Relaxed structures from a DFT study of B on Si's site at the Si core of the basal 90° Shockley partial in SiC (P63mc)

They can include metastable forms and reference structures, such as a clean host or a free molecule. Learned potentials proposed many of the starting structures, and made any amorphous part.

The defect in the dipole's cell (BC448Si447, charge +1), relaxed in r2SCAN:
896
Lattice="19.5304 -20.1947 -1.4829 17.7455 20.1947 1.5496 0 0 12.3107" pbc="T T T"
C 7.011 -2.98 -0.083
Si 5.333 -2.254 -0.099
C 19.093 -17.97 -0.01
Si 20.896 -17.345 -0.02
C 20.979 -15.451 0
C 15.678 -15.429 0.01
Si 17.456 -14.802 0.008
Si 22.774 -14.826 0.002
C 17.495 -12.909 0.022
C 22.813 -12.92 0.023
Si 15.734 -12.277 0.025
Si 21.04 -12.285 0.024
Si 26.388 -12.314 0.044
C 10.427 -10.422 0.029
C 15.735 -10.398 0.038
C 21.052 -10.389 0.038
C 26.398 -10.395 0.047
Si 13.962 -9.781 0.038
Si 19.272 -9.759 0.041
Si 24.618 -9.747 0.044
C 8.648 -7.954 0.006
Si 10.42 -7.358 0.038
C 31.806 -5.312 0.044
Si 6.935 -4.853 -0.032
Si 28.17 -4.574 0.042
C 33.717 -2.804 0.021
C 28.151 -2.595 0.027
Si 31.941 -2.151 0.023
C 13.942 -7.902 0.052
C 19.251 -7.862 0.054
C 24.615 -7.828 0.052
C 29.971 -7.823 0.053
Si 15.697 -7.258 0.058
Si 21.022 -7.229 0.055
Si 26.398 -7.179 0.054
C 10.413 -5.509 0.061
C 15.647 -5.375 0.077
C 20.969 -5.337 0.067
C 26.381 -5.257 0.06
Si 12.14 -4.819 0.081
Si 17.395 -4.726 0.076
Si 22.736 -4.692 0.066
C 12.086 -2.934 0.125
C 17.284 -2.833 0.092
C 22.616 -2.798 0.074
Si 15.485 -2.218 0.109
Si 20.789 -2.184 0.079
Si 26.202 -2.047 0.105
C 15.262 -0.333 0.134
C 20.561 -0.301 0.083
Si 18.763 0.324 0.093
Si 23.99 0.384 0.114
Si 10.321 -2.408 0.154
Si 13.431 0.278 0.187
C 25.796 -0.165 0.263
C 9.899 -0.575 0.45
C 8.31 -0.559 1.101
Si 7.891 -2.392 1.442
C 2.928 -0.318 1.426
Si 4.758 0.293 1.373
C 4.936 2.184 1.437
Si 6.777 2.768 1.44
Si 18.238 -17.333 1.53
C 23.654 -15.471 1.536
C 18.321 -15.442 1.544
Si 20.107 -14.811 1.542
Si 7.767 -7.351 1.538
C 7.78 -5.496 1.522
C 4.436 -2.875 1.452
Si 2.712 -2.214 1.461
C 34.856 -0.291 1.535
C 29.345 -0.152 1.536
Si 36.672 0.334 1.529
Si 31.29 0.409 1.539
Si 33.342 2.88 1.55
C 6.818 4.677 1.495
Si 10.429 10.437 1.543
C 15.8 12.31 1.536
C 21.1 12.284 1.535
Si 17.584 12.932 1.532
Si 22.872 12.887 1.536
Si 12.24 12.975 1.536
C 17.643 14.826 1.516
C 22.909 14.763 1.514
Si 14.093 15.487 1.519
Si 19.435 15.452 1.508
C 19.551 17.35 1.48
Si 17.807 17.995 1.489
Si 14.827 -14.777 1.551
C 14.852 -12.897 1.562
C 20.148 -12.912 1.56
C 25.487 -12.944 1.576
Si 13.086 -12.278 1.562
Si 18.381 -12.282 1.563
Si 23.711 -12.294 1.567
C 13.085 -10.412 1.572
C 18.388 -10.394 1.577
C 23.725 -10.387 1.579
Si 11.312 -9.809 1.569
Si 16.613 -9.765 1.579
Si 21.942 -9.753 1.58
Si 27.29 -9.748 1.589
C 11.302 -7.948 1.578
C 16.589 -7.875 1.594
C 21.928 -7.849 1.592
C 27.294 -7.817 1.592
Si 13.054 -7.298 1.592
Si 18.353 -7.241 1.596
Si 23.705 -7.209 1.593
Si 29.077 -7.171 1.59
C 13.021 -5.425 1.615
C 18.298 -5.353 1.612
C 23.663 -5.309 1.603
C 29.084 -5.231 1.584
Si 9.543 -4.918 1.601
Si 14.754 -4.752 1.621
Si 20.056 -4.711 1.611
Si 25.441 -4.651 1.6
Si 30.91 -4.652 1.577
C 14.655 -2.859 1.648
C 19.94 -2.817 1.624
C 25.333 -2.757 1.61
C 30.962 -2.737 1.564
Si 18.129 -2.2 1.633
Si 23.469 -2.155 1.615
Si 34.66 -2.186 1.552
Si 29.147 -2.045 1.564
C 17.927 -0.314 1.645
C 23.156 -0.281 1.627
Si 21.386 0.34 1.625
B 26.147 0.593 1.616
C 10.511 2.085 1.645
C 15.939 2.202 1.636
C 21.237 2.232 1.611
C 26.398 2.2 1.595
C 31.553 2.278 1.553
Si 12.305 2.768 1.64
Si 17.7 2.838 1.62
Si 22.968 2.89 1.602
Si 28.131 2.925 1.56
C 12.237 4.672 1.598
C 17.614 4.726 1.596
C 22.913 4.768 1.588
C 28.154 4.8 1.568
Si 8.626 5.286 1.559
Si 14.02 5.331 1.594
Si 19.377 5.367 1.59
Si 24.657 5.431 1.581
Si 29.928 5.423 1.564
C 8.635 7.219 1.553
C 13.991 7.239 1.573
C 19.339 7.259 1.573
C 24.641 7.298 1.574
C 29.943 7.298 1.574
Si 12.203 7.863 1.566
Si 17.557 7.88 1.571
Si 22.867 7.896 1.571
Si 28.176 7.915 1.574
C 12.205 9.778 1.551
C 17.55 9.771 1.555
C 22.856 9.766 1.559
Si 15.776 10.407 1.551
Si 21.088 10.398 1.553
Si 26.397 10.378 1.566
C 9.558 -3.088 1.664
Si 12.87 -2.261 1.673
Si 16.109 0.309 1.666
C 12.581 -0.378 1.754
Si 10.707 0.185 1.888
Si 7.492 0.207 2.749
C 5.618 -0.36 2.883
Si 6.935 -4.853 3.046
C 7.011 -2.979 2.994
Si 5.333 -2.253 2.979
C 25.821 -0.168 2.989
Si 2.07 0.321 2.974
C 7.684 2.105 2.969
C 2.236 2.213 2.995
Si 4.053 2.827 2.984
Si 5.929 5.333 3.035
Si 22.07 15.422 3.044
C 16.887 17.365 3.032
C 19.098 -17.97 3.065
Si 20.899 -17.344 3.057
C 20.98 -15.45 3.077
C 15.684 -15.425 3.088
Si 17.461 -14.799 3.087
Si 22.775 -14.826 3.079
C 17.496 -12.908 3.1
C 22.813 -12.92 3.101
Si 15.734 -12.276 3.102
Si 21.041 -12.284 3.102
Si 26.388 -12.315 3.121
C 10.427 -10.419 3.105
C 15.734 -10.398 3.116
C 21.052 -10.388 3.116
C 26.398 -10.395 3.125
Si 13.962 -9.78 3.115
Si 19.273 -9.758 3.118
Si 24.619 -9.747 3.121
C 8.648 -7.953 3.083
C 13.941 -7.902 3.129
C 19.252 -7.861 3.132
C 24.616 -7.827 3.13
C 29.973 -7.826 3.128
Si 10.42 -7.357 3.115
Si 15.697 -7.259 3.136
Si 21.024 -7.228 3.133
Si 26.398 -7.178 3.132
C 10.413 -5.509 3.138
C 20.973 -5.335 3.146
C 26.383 -5.252 3.136
C 31.81 -5.315 3.112
Si 22.741 -4.688 3.147
Si 28.175 -4.58 3.126
C 33.724 -2.808 3.094
C 28.161 -2.597 3.121
Si 31.953 -2.158 3.09
Si 26.214 -2.046 3.105
C 32.184 -0.263 3.052
Si 24.014 0.384 3.126
Si 34.014 0.351 3.066
C 34.19 2.238 3.084
C 23.851 2.268 3.136
C 29.001 2.393 3.118
Si 9.545 2.692 3.137
Si 30.756 2.947 3.097
Si 25.564 2.952 3.114
C 9.527 4.626 3.116
C 14.936 4.71 3.139
C 20.275 4.739 3.133
C 25.544 4.814 3.107
C 30.804 4.812 3.106
Si 11.32 5.295 3.128
Si 16.709 5.354 3.132
Si 22.027 5.386 3.127
Si 27.296 5.45 3.103
C 11.31 7.22 3.107
C 16.671 7.252 3.113
C 21.995 7.269 3.113
C 27.294 7.312 3.11
Si 9.53 7.864 3.092
Si 14.884 7.872 3.109
Si 20.218 7.885 3.11
Si 25.519 7.908 3.11
C 9.536 9.789 3.081
C 14.882 9.772 3.092
C 20.207 9.768 3.095
C 25.512 9.768 3.105
Si 13.104 10.415 3.087
Si 18.438 10.404 3.091
Si 23.738 10.385 3.096
C 13.126 12.329 3.074
C 18.457 12.3 3.073
C 23.74 12.258 3.079
Si 14.919 12.944 3.071
Si 20.234 12.919 3.071
C 14.973 14.844 3.057
C 20.289 14.808 3.05
Si 16.777 15.466 3.051
C 15.647 -5.375 3.155
Si 12.14 -4.819 3.158
Si 17.394 -4.727 3.155
C 12.085 -2.934 3.203
C 17.282 -2.834 3.172
C 22.629 -2.791 3.165
Si 10.321 -2.408 3.231
Si 15.484 -2.219 3.188
Si 20.797 -2.184 3.166
C 15.26 -0.334 3.215
C 20.586 -0.3 3.182
Si 18.773 0.325 3.184
Si 28.765 0.561 3.236
C 13.247 2.17 3.191
C 18.606 2.216 3.163
Si 15.02 2.818 3.171
Si 20.354 2.854 3.151
Si 13.43 0.278 3.266
C 9.898 -0.575 3.528
C 8.309 -0.559 4.179
C 4.436 -2.875 4.53
Si 7.891 -2.392 4.519
Si 2.712 -2.214 4.538
C 2.927 -0.318 4.503
Si 4.757 0.293 4.45
Si 26.68 0.588 4.463
C 4.935 2.184 4.514
Si 6.777 2.768 4.518
C 18 19.892 4.544
Si 18.249 -17.33 4.61
C 23.655 -15.47 4.614
C 18.327 -15.44 4.622
Si 14.832 -14.778 4.63
Si 20.11 -14.81 4.62
C 14.852 -12.898 4.641
C 20.15 -12.911 4.638
Si 13.09 -12.269 4.642
Si 18.383 -12.28 4.641
Si 23.712 -12.293 4.645
Si 11.312 -9.807 4.647
Si 7.767 -7.35 4.616
C 7.78 -5.495 4.599
C 31.011 -2.773 4.641
Si 34.668 -2.188 4.627
Si 29.228 -2.093 4.647
C 34.87 -0.292 4.603
C 29.688 -0.227 4.642
Si 36.681 0.334 4.601
Si 31.47 0.383 4.628
C 31.584 2.272 4.634
Si 33.364 2.886 4.629
Si 28.151 3.039 4.63
C 6.818 4.677 4.572
Si 8.626 5.287 4.637
Si 29.944 5.455 4.642
C 8.635 7.22 4.63
C 24.646 7.293 4.649
Si 12.203 7.863 4.644
Si 17.558 7.88 4.649
Si 22.87 7.893 4.649
Si 28.178 7.92 4.65
C 12.206 9.777 4.627
C 17.55 9.771 4.632
C 22.858 9.764 4.637
Si 10.429 10.436 4.619
Si 15.776 10.407 4.628
Si 21.089 10.397 4.631
Si 26.396 10.38 4.643
C 15.799 12.31 4.612
C 21.1 12.283 4.613
Si 17.584 12.931 4.609
Si 22.872 12.887 4.613
Si 12.241 12.972 4.608
C 17.643 14.825 4.591
C 22.908 14.763 4.591
Si 14.096 15.484 4.593
Si 19.435 15.452 4.585
C 19.551 17.35 4.556
Si 17.808 17.995 4.563
C 25.487 -12.944 4.654
C 13.087 -10.406 4.652
C 18.388 -10.392 4.655
C 23.725 -10.386 4.657
Si 16.613 -9.764 4.657
Si 21.944 -9.751 4.657
Si 27.291 -9.748 4.667
C 11.302 -7.947 4.655
C 16.589 -7.875 4.672
C 21.933 -7.844 4.669
C 27.297 -7.817 4.669
Si 13.054 -7.298 4.67
Si 18.353 -7.241 4.674
Si 23.712 -7.202 4.671
Si 29.082 -7.179 4.666
C 13.02 -5.425 4.693
C 18.298 -5.354 4.689
C 23.678 -5.296 4.681
C 29.099 -5.244 4.658
Si 9.543 -4.918 4.679
Si 14.753 -4.752 4.699
Si 20.057 -4.712 4.688
Si 30.932 -4.674 4.654
Si 25.459 -4.626 4.675
C 9.558 -3.088 4.742
C 14.654 -2.86 4.726
C 19.941 -2.819 4.703
C 25.388 -2.702 4.684
Si 18.129 -2.201 4.711
Si 23.515 -2.152 4.697
C 17.928 -0.316 4.724
C 23.301 -0.268 4.716
Si 16.11 0.309 4.744
Si 21.45 0.347 4.712
C 10.51 2.085 4.723
C 15.941 2.202 4.714
C 21.258 2.232 4.692
C 26.425 2.411 4.656
Si 12.304 2.768 4.718
Si 17.702 2.838 4.699
Si 22.99 2.885 4.678
C 12.237 4.672 4.676
C 17.615 4.727 4.674
C 22.924 4.763 4.667
C 28.177 4.873 4.652
Si 14.02 5.331 4.672
Si 19.378 5.367 4.668
Si 24.667 5.422 4.656
C 13.991 7.239 4.651
C 19.339 7.259 4.651
C 29.952 7.318 4.653
Si 12.869 -2.261 4.751
C 12.58 -0.378 4.832
Si 10.706 0.185 4.966
Si 7.491 0.207 5.827
C 5.617 -0.36 5.961
C 7.683 2.105 6.047
C 19.102 -17.969 6.146
Si 20.901 -17.344 6.136
Si 6.935 -4.853 6.124
C 7.011 -2.979 6.072
Si 5.332 -2.253 6.057
Si 2.071 0.322 6.052
Si 29.072 0.558 6.138
C 2.237 2.214 6.073
Si 4.054 2.827 6.062
Si 5.929 5.333 6.113
C 13.126 12.328 6.15
Si 14.92 12.942 6.148
Si 20.234 12.919 6.148
C 14.975 14.84 6.133
C 20.288 14.808 6.128
Si 22.07 15.422 6.122
Si 16.779 15.464 6.128
C 16.892 17.363 6.108
C 15.688 -15.424 6.165
C 20.982 -15.45 6.155
Si 17.464 -14.798 6.164
Si 22.775 -14.825 6.157
C 17.498 -12.907 6.177
C 22.814 -12.919 6.179
Si 15.736 -12.275 6.181
Si 21.041 -12.283 6.179
Si 26.388 -12.314 6.199
C 10.428 -10.415 6.184
C 15.735 -10.397 6.193
C 21.053 -10.387 6.194
C 26.399 -10.394 6.203
Si 13.962 -9.778 6.194
Si 19.273 -9.757 6.196
Si 24.62 -9.745 6.199
C 8.647 -7.953 6.161
C 13.941 -7.901 6.207
C 19.254 -7.86 6.21
C 24.619 -7.825 6.208
C 29.974 -7.828 6.208
Si 10.42 -7.358 6.194
Si 15.697 -7.258 6.213
Si 21.026 -7.226 6.211
Si 26.401 -7.175 6.208
C 10.413 -5.509 6.216
C 15.647 -5.375 6.233
C 20.977 -5.333 6.223
C 31.818 -5.323 6.196
C 26.393 -5.246 6.211
Si 12.139 -4.82 6.236
Si 17.394 -4.727 6.232
Si 22.746 -4.685 6.222
Si 28.198 -4.599 6.201
C 17.281 -2.835 6.249
C 22.641 -2.789 6.231
C 33.745 -2.818 6.175
C 28.216 -2.637 6.189
Si 20.807 -2.187 6.237
Si 31.986 -2.163 6.175
Si 26.323 -2.073 6.216
C 20.61 -0.302 6.244
C 32.283 -0.271 6.155
C 26.186 -0.17 6.228
Si 34.067 0.347 6.158
Si 24.162 0.413 6.236
C 18.613 2.216 6.237
C 34.209 2.239 6.164
C 23.888 2.273 6.221
C 28.973 2.367 6.177
Si 9.544 2.692 6.215
Si 15.02 2.818 6.248
Si 20.362 2.854 6.227
Si 30.778 2.945 6.173
Si 25.586 2.972 6.215
C 9.527 4.626 6.194
C 14.936 4.71 6.216
C 20.279 4.739 6.208
C 25.553 4.829 6.201
C 30.8 4.808 6.181
Si 11.319 5.296 6.206
Si 16.709 5.354 6.209
Si 22.031 5.384 6.204
Si 27.299 5.477 6.189
C 11.31 7.22 6.185
C 16.671 7.252 6.19
C 21.997 7.268 6.19
C 27.294 7.33 6.19
Si 9.53 7.864 6.17
Si 14.884 7.872 6.187
Si 20.219 7.885 6.187
Si 25.518 7.914 6.188
C 9.536 9.789 6.159
C 14.882 9.772 6.17
C 20.208 9.768 6.172
C 25.51 9.772 6.182
Si 13.105 10.414 6.164
Si 18.438 10.404 6.168
Si 23.737 10.387 6.174
C 18.457 12.3 6.151
C 23.739 12.259 6.157
C 12.085 -2.935 6.281
Si 10.32 -2.408 6.309
Si 15.483 -2.219 6.266
C 15.259 -0.334 6.292
Si 13.429 0.278 6.343
Si 18.785 0.325 6.253
C 13.247 2.17 6.269
C 9.897 -0.575 6.605
C 8.309 -0.559 7.256
Si 4.756 0.293 7.529
C 4.435 -2.875 7.608
Si 7.89 -2.392 7.597
Si 2.711 -2.213 7.617
C 2.925 -0.317 7.583
C 29.682 -0.216 7.639
C 4.935 2.184 7.592
Si 6.776 2.768 7.596
C 19.552 17.35 7.634
Si 17.81 17.995 7.642
C 18.001 19.892 7.623
Si 18.245 -17.331 7.688
C 23.654 -15.47 7.692
C 18.325 -15.44 7.7
Si 14.834 -14.772 7.707
Si 20.109 -14.81 7.698
C 14.856 -12.893 7.718
C 20.15 -12.911 7.715
C 25.487 -12.944 7.731
Si 13.091 -12.27 7.721
Si 18.382 -12.281 7.719
Si 23.712 -12.293 7.723
C 13.087 -10.406 7.73
C 18.388 -10.392 7.732
C 23.726 -10.386 7.735
Si 11.312 -9.807 7.727
Si 16.613 -9.764 7.735
Si 21.944 -9.751 7.735
Si 27.291 -9.746 7.745
C 11.302 -7.947 7.734
C 16.59 -7.875 7.75
C 21.933 -7.844 7.747
C 27.296 -7.814 7.747
Si 7.767 -7.35 7.694
Si 13.054 -7.298 7.748
Si 23.712 -7.202 7.748
Si 29.083 -7.179 7.748
C 7.78 -5.495 7.677
C 29.101 -5.244 7.743
Si 30.934 -4.674 7.735
C 31.016 -2.77 7.721
Si 34.676 -2.189 7.711
Si 29.234 -2.088 7.712
C 34.891 -0.293 7.699
Si 36.691 0.333 7.689
Si 31.479 0.387 7.684
C 31.589 2.275 7.705
Si 33.37 2.887 7.705
Si 28.157 3.035 7.741
C 6.818 4.677 7.65
C 22.925 4.761 7.743
C 28.179 4.872 7.719
Si 8.626 5.287 7.715
Si 14.02 5.331 7.75
Si 19.379 5.367 7.744
Si 24.664 5.435 7.738
Si 29.946 5.457 7.725
C 8.635 7.22 7.708
C 13.992 7.239 7.728
C 19.34 7.258 7.728
C 24.643 7.301 7.728
C 29.953 7.321 7.729
Si 12.204 7.863 7.722
Si 17.558 7.88 7.726
Si 22.868 7.897 7.726
Si 28.179 7.926 7.73
C 12.207 9.777 7.705
C 17.55 9.771 7.71
C 22.856 9.767 7.714
Si 10.43 10.435 7.698
Si 15.776 10.406 7.706
Si 21.088 10.398 7.709
Si 26.396 10.38 7.721
C 15.799 12.309 7.69
C 21.099 12.284 7.691
Si 17.584 12.931 7.687
Si 22.871 12.888 7.691
Si 12.244 12.967 7.689
C 17.643 14.824 7.67
C 22.908 14.764 7.669
Si 14.105 15.478 7.673
Si 19.435 15.452 7.662
Si 18.354 -7.241 7.751
C 13.02 -5.425 7.771
C 18.3 -5.353 7.766
C 23.678 -5.297 7.756
Si 9.543 -4.918 7.756
Si 14.753 -4.753 7.776
Si 20.059 -4.711 7.764
Si 25.46 -4.629 7.752
C 9.558 -3.088 7.82
C 14.653 -2.86 7.803
C 19.944 -2.818 7.773
C 25.393 -2.712 7.754
Si 12.868 -2.261 7.829
Si 18.132 -2.202 7.784
Si 23.523 -2.15 7.762
C 17.933 -0.316 7.792
C 23.318 -0.266 7.766
Si 16.112 0.309 7.817
Si 21.463 0.347 7.769
C 10.51 2.085 7.801
C 15.942 2.202 7.789
C 21.263 2.232 7.764
C 26.432 2.397 7.775
Si 12.304 2.768 7.795
Si 17.703 2.838 7.773
Si 22.996 2.881 7.764
C 12.236 4.672 7.753
C 17.616 4.726 7.75
C 12.579 -0.378 7.91
Si 10.706 0.185 8.043
Si 26.699 0.569 7.989
Si 7.491 0.207 8.905
C 5.617 -0.36 9.039
C 7.011 -2.979 9.15
Si 5.332 -2.253 9.135
Si 2.07 0.322 9.135
Si 28.84 0.563 9.096
C 7.684 2.105 9.125
Si 4.054 2.827 9.141
C 19.094 -17.97 9.226
Si 20.897 -17.345 9.215
C 20.979 -15.451 9.233
C 15.684 -15.426 9.243
Si 17.46 -14.8 9.242
Si 22.774 -14.826 9.235
C 8.648 -7.953 9.239
Si 6.935 -4.853 9.201
C 32.25 -0.27 9.229
Si 34.046 0.349 9.235
C 2.237 2.214 9.153
C 34.203 2.239 9.242
C 29.017 2.407 9.247
Si 5.929 5.333 9.191
Si 9.53 7.864 9.248
C 9.536 9.789 9.237
C 14.882 9.772 9.248
C 20.207 9.768 9.25
Si 13.105 10.413 9.243
Si 18.437 10.404 9.246
C 13.127 12.326 9.231
C 18.457 12.3 9.229
C 23.739 12.259 9.235
Si 14.921 12.941 9.228
Si 20.234 12.919 9.226
C 14.977 14.838 9.215
C 20.288 14.808 9.206
Si 22.07 15.423 9.2
Si 16.781 15.463 9.207
C 16.897 17.361 9.188
C 17.497 -12.908 9.255
C 22.813 -12.92 9.257
Si 15.735 -12.275 9.26
Si 21.041 -12.284 9.257
Si 26.388 -12.314 9.277
C 10.427 -10.42 9.263
C 15.735 -10.397 9.272
C 21.052 -10.388 9.271
C 26.398 -10.394 9.28
Si 13.962 -9.781 9.273
Si 19.273 -9.758 9.274
Si 24.619 -9.745 9.277
C 13.941 -7.902 9.286
C 19.253 -7.861 9.287
C 24.617 -7.825 9.286
C 29.974 -7.827 9.288
Si 10.42 -7.358 9.272
Si 15.697 -7.259 9.291
Si 21.026 -7.227 9.288
Si 26.399 -7.173 9.287
C 10.413 -5.509 9.294
C 15.647 -5.375 9.31
C 20.976 -5.333 9.299
C 31.815 -5.321 9.277
C 26.385 -5.243 9.293
Si 12.14 -4.819 9.314
Si 17.394 -4.727 9.308
Si 22.745 -4.685 9.296
Si 28.183 -4.582 9.276
C 17.281 -2.834 9.323
C 22.641 -2.787 9.3
C 33.739 -2.815 9.254
C 28.179 -2.6 9.259
Si 15.484 -2.219 9.341
Si 20.806 -2.185 9.308
Si 31.975 -2.161 9.256
Si 26.236 -2.07 9.326
C 20.607 -0.3 9.308
Si 18.783 0.325 9.322
C 13.247 2.17 9.345
C 18.61 2.216 9.311
C 23.866 2.264 9.309
Si 9.544 2.692 9.292
Si 15.02 2.818 9.324
Si 20.359 2.853 9.302
Si 25.561 2.982 9.306
Si 30.773 2.953 9.251
C 9.527 4.626 9.271
C 14.936 4.71 9.293
C 20.277 4.738 9.284
C 25.543 4.837 9.281
C 30.813 4.82 9.255
Si 11.32 5.296 9.283
Si 16.709 5.354 9.286
Si 22.03 5.385 9.28
Si 27.296 5.472 9.266
C 11.31 7.22 9.262
C 16.671 7.252 9.267
C 21.997 7.269 9.267
C 27.294 7.327 9.266
Si 14.884 7.872 9.264
Si 20.219 7.885 9.264
Si 25.518 7.913 9.268
C 25.51 9.771 9.261
Si 23.737 10.387 9.252
C 12.085 -2.935 9.359
Si 10.321 -2.408 9.387
C 15.259 -0.334 9.366
C 25.851 -0.217 9.45
Si 13.43 0.278 9.419
Si 24.064 0.377 9.358
C 9.898 -0.575 9.683
C 8.309 -0.559 10.334
Si 4.758 0.293 10.607
C 4.436 -2.875 10.686
Si 7.891 -2.392 10.675
Si 2.712 -2.213 10.695
C 2.928 -0.318 10.662
C 29.613 -0.198 10.662
Si 31.395 0.386 10.743
C 4.935 2.184 10.67
Si 6.777 2.768 10.674
C 6.818 4.677 10.728
C 17.643 14.825 10.75
C 22.908 14.764 10.747
Si 19.435 15.452 10.741
C 19.552 17.35 10.714
Si 17.809 17.995 10.724
C 18 19.892 10.712
Si 18.235 -17.333 10.767
C 23.654 -15.47 10.769
C 18.321 -15.443 10.778
Si 14.825 -14.779 10.784
Si 20.106 -14.812 10.776
C 14.852 -12.898 10.796
C 20.148 -12.913 10.793
C 25.487 -12.944 10.809
Si 13.086 -12.279 10.8
Si 18.381 -12.282 10.796
Si 23.711 -12.294 10.8
C 13.085 -10.412 10.809
C 18.388 -10.393 10.81
C 23.725 -10.387 10.812
Si 11.312 -9.809 10.804
Si 16.613 -9.764 10.813
Si 21.942 -9.752 10.813
Si 27.29 -9.747 10.822
C 11.302 -7.948 10.811
C 16.589 -7.875 10.827
C 21.93 -7.847 10.825
C 27.295 -7.816 10.824
Si 7.767 -7.351 10.771
Si 13.054 -7.299 10.826
Si 18.353 -7.241 10.829
Si 23.708 -7.206 10.826
Si 29.079 -7.173 10.824
C 7.78 -5.496 10.755
C 13.021 -5.425 10.849
C 18.298 -5.353 10.843
C 23.669 -5.302 10.835
C 29.091 -5.234 10.818
Si 9.543 -4.918 10.834
Si 20.057 -4.711 10.84
Si 30.922 -4.664 10.812
Si 25.447 -4.636 10.842
C 19.941 -2.817 10.847
C 30.992 -2.762 10.795
Si 34.662 -2.187 10.791
Si 29.204 -2.057 10.78
C 34.855 -0.291 10.786
Si 36.672 0.334 10.771
C 21.244 2.232 10.845
C 31.58 2.272 10.78
C 26.423 2.403 10.836
Si 17.7 2.838 10.849
Si 22.976 2.885 10.84
Si 33.355 2.883 10.782
Si 28.159 3.028 10.791
C 12.237 4.672 10.831
C 17.615 4.726 10.827
C 22.917 4.765 10.822
C 28.176 4.869 10.795
Si 8.626 5.287 10.792
Si 14.02 5.331 10.827
Si 19.377 5.367 10.821
Si 24.661 5.427 10.822
Si 29.945 5.453 10.797
C 8.635 7.22 10.786
C 13.992 7.239 10.806
C 19.339 7.259 10.805
C 24.644 7.296 10.811
C 29.952 7.318 10.806
Si 12.204 7.863 10.8
Si 17.558 7.88 10.803
Si 22.868 7.895 10.805
Si 28.178 7.918 10.809
C 12.206 9.777 10.784
C 17.55 9.771 10.788
C 22.857 9.765 10.792
Si 10.43 10.435 10.777
Si 15.776 10.407 10.785
Si 21.088 10.397 10.786
Si 26.396 10.379 10.8
C 15.799 12.31 10.77
C 21.099 12.284 10.769
Si 17.584 12.931 10.766
Si 22.871 12.887 10.769
Si 12.243 12.969 10.769
Si 14.102 15.48 10.752
Si 14.754 -4.752 10.854
C 9.558 -3.088 10.897
C 14.655 -2.859 10.88
C 25.355 -2.728 10.861
Si 12.87 -2.261 10.906
Si 18.13 -2.2 10.86
Si 23.487 -2.153 10.852
C 17.927 -0.315 10.865
C 23.212 -0.276 10.872
Si 16.11 0.309 10.892
Si 21.412 0.343 10.862
C 10.51 2.085 10.878
C 15.94 2.202 10.866
Si 12.305 2.768 10.873
C 12.581 -0.378 10.987
Si 10.707 0.185 11.121
Si 26.596 0.564 11.062
Si 7.492 0.207 11.983
C 5.619 -0.36 12.116
Si 28.747 0.545 12.131
Si 2.069 0.321 12.21
C 7.684 2.105 12.202
C 2.235 2.213 12.23
Si 4.053 2.826 12.218
C 32.153 -0.257 12.324
Si 33.993 0.352 12.322
C 34.187 2.238 12.322
C 28.991 2.379 12.309
Si 30.749 2.94 12.318
C 9.527 4.626 12.349
C 30.801 4.808 12.331
Si 5.929 5.333 12.269
Si 27.295 5.448 12.346
C 11.31 7.22 12.34
C 16.671 7.252 12.345
C 21.994 7.27 12.345
C 27.294 7.311 12.347
Si 9.53 7.864 12.326
Si 14.884 7.872 12.342
Si 20.217 7.886 12.342
Si 25.519 7.909 12.346
C 9.536 9.789 12.315
C 14.882 9.772 12.326
C 20.207 9.768 12.328
C 25.512 9.769 12.338
Si 13.104 10.415 12.322
Si 18.437 10.404 12.324
Si 23.738 10.385 12.329
C 13.126 12.329 12.31
C 18.457 12.3 12.307
C 23.74 12.258 12.312
Si 14.92 12.944 12.307
Si 20.234 12.919 12.304
C 14.973 14.842 12.295
C 20.289 14.808 12.284
Si 22.07 15.422 12.278
Si 16.777 15.465 12.286
C 16.888 17.365 12.268
C 13.247 2.17 12.423
C 18.601 2.216 12.391
C 23.847 2.269 12.381
Si 9.545 2.692 12.37
Si 15.02 2.817 12.403
Si 20.348 2.855 12.381
Si 25.564 2.947 12.379
C 14.936 4.709 12.371
C 20.272 4.74 12.363
C 25.543 4.812 12.367
Si 11.32 5.296 12.361
Si 16.709 5.353 12.364
Si 22.024 5.387 12.358
C 17.998 19.892 13.784
